Computed values

formula, space group, functional, formation energy from the elements [eV per atom], experiment
strontium iodide, "Pnma, No. 62", PET-MAD-S 1.6+D3(BJ) (machine-learned potential), -2.22, SrI2 (Pbca): formation enthalpy -567 kJ/mol (298 K)
Ta3CN2, "R32, No. 155", r²SCAN, -1.02, -